DFT results

Within PBEsol, Al on a Co site at the Σ5 (310)[001] symmetric tilt grain boundary of CaF2-type CoSi2 (one solute atom per 0.89 nm²) (remark: not checked against measurements; the fracture surfaces are metastable) is found to have a Rice-Wang change in the work of separation per solute atom (negative if embrittling) (solute at its most stable site on either fracture surface) of -0.84 eV. the formation of solid NiSi from Ni(CO)4(g) and 2 SiH3Cl(g) with release of SiH2Cl2(g), 4 CO(g) and 2 H2(g) was studied in RPBE//rev-vdW-DF2 (remark: this method missed its lab check, putting depositions too far uphill), where its electronic reaction energy equals 1.66 eV, its reaction free energy with each gas at 1 bar (200 °C) equals -0.97 eV, its reaction free energy with each gas at 1 bar (300 °C) equals -1.47 eV and its reaction free energy with each gas at 1 bar (400 °C) equals -1.96 eV. Within DD-PBE0 on HSE06 geometries, the (N_O + Zr_La) complex in hexagonal La2O3 (charge +3, spin 1/2, on the O site with 4 La at a mean 2.39 Å, about C1 symmetry, nucleus: La with 7 O at 2.32 to 2.75 Å and 1 N at 3.26 Å, 3.26 Å from the atom with the most spin) is found to have a net spin on the atom (in its Voronoi cell) of 0.005 electrons. A Ga atom (neighbours O at 1.85, 1.88 and 1.89 Å; H at 1.64 Å; nearest metal Zn at 3.03 Å; 1.64 Å from the defect) at an O vacancy holding one H (charge +1; as H on metal; the missing O was bonded to 1 Ga and 3 Zn; nearest metals Ga at 1.8 Å, Zn at 2.1 Å, Zn at 2.4 Å, Zn at 2.5 Å and In at 3.2 Å) in amorphous phase of In-Ga-Zn-O with 3:2:1 cation stoichiometry was studied in LAK on r²SCAN geometries (remark: such values missed their lab check; a learned potential made the glass), where its quadrupole coupling C_Q of ⁷¹Ga equals -15.8 MHz and its field-gradient asymmetry η equals 0.39. Within LDA, polar orthorhombic (Pca21) HfO2 with Y on 6.25% of the cation sites and compensating vacancies on 1.56% of the O sites ((111) film at -2% biaxial strain, one quasi-random Hf30Y2O63 cell, uniform polarization reversal with oxygen crossing the cation planes, through Pbcm) (remark: the same calculation in r2SCAN+rVV10 missed its lab check; real films switch at far lower fields) is found to have an intrinsic coercive field from the path's steepest slope (forward) of 17.7 MV/cm and an intrinsic coercive field from the path's steepest slope (backward) of 17.1 MV/cm. An O atom (bonded to 2 Ga and 1 Zn; 2.95 Å from the defect) at an O vacancy with one H 4.1 Å away (charge +1; as H on metal; the missing O was bonded to 2 Ga and 1 Zn; the metals nearest to the vacant site are Zn at 2.0 Å, Ga at 2.5 Å, Ga at 3.3 Å, In at 3.6 Å and In at 3.7 Å) in amorphous InGaZnO4 of low density (4.75 g/cm³) was studied in r2SCAN (remark: such values missed their lab check; a learned potential made the glass; includes a lasting rearrangement of the glass), where its quadrupole coupling C_Q of ¹⁷O equals 4.62 MHz and its field-gradient asymmetry η equals 0.88. Au at the Cu Σ3 (112)[1-10] symmetric tilt GB (fcc) (one solute atom per 0.63 nm²) was studied in RPBE (remark: the same calculation in r2SCAN missed its lab check), where its segregation energy from a substitutional site in bulk Cu (negative if bound) (most stable site) equals -0.18 eV. Within PBEsol, the band of the rock of CH3 bonded to C (mixed with the C-C stretch of CH3 bonded to C; rock of CH2 bonded to C and N; the 2nd highest in wavenumber of 7 such; 6 modes per cell) at the reacting site after the step O-H* + Hf(NEt2)4 → O-Hf(NEt2)3* + HNEt2 on α-cristobalite SiO2(101) with 4.9 single silanols per nm² (1.6 nm² cell) (remark: not checked against measurements; the product may have lower forms; rough, from few k-points) is found to have an infrared intensity (per cell, summed over both in-plane directions) of 77 km/mol. Within r2SCAN, a Ga atom (neighbours O at 1.86, 1.91, 1.98 and 2.13 Å; H at 1.66 Å; nearest metal Zn at 3.15 Å; 1.66 Å from the defect) at an O vacancy holding two H (charge 0; as two H on metals; the missing O was bonded to 2 In, 1 Ga and 1 Zn; nearest metals In at 2.0 Å, In at 2.2 Å, Ga at 2.3 Å, Zn at 2.8 Å and Ga at 3.3 Å) in amorphous phase of In-Ga-Zn-O with 3:1:2 cation stoichiometry (remark: such values missed their lab check; a learned potential made the glass; includes a lasting rearrangement of the glass) is found to have a quadrupole coupling C_Q of ⁷¹Ga of 13.2 MHz and a field-gradient asymmetry η of 0.56. cubic Mo3Si (Pm-3n) (Cr3Si-type structure, in shear on (011) along [100], other stresses relaxed) was studied in RPBE (remark: past the first instability in r2SCAN), where its true shear stress (at 28% shear strain) equals 21.1 GPa, its true shear stress (at 31.5% shear strain) equals 20.9 GPa and its true shear stress (at 35% shear strain) equals 20.0 GPa. Within RPBE, diffusion of the interstitial B in bulk Al3Sc (remark: the same calculation in r2SCAN missed its lab check) is found to have a migration barrier of 1.57 eV. adsorbed HBr on a bare α-Al2O3 (1-102) surface (coverage 0.82 per nm², reacted: split into Br (on Al) and H (on O), 1 Br-H bond opened) was studied in rev-vdW-DF2//r²SCAN+rVV10 (remark: not checked against measurements; other products may be lower), where its reactive adsorption energy from the gas (negative if exothermic) equals -1.86 eV.